Computed values

V4SrO10 [P-1, no. 2] was studied in the spin-polarised Bethe-Salpeter equation (on G0W0's levels from HSE06), where its energy of the lowest d-d exciton by the Bethe-Salpeter equation equals 1.06 eV.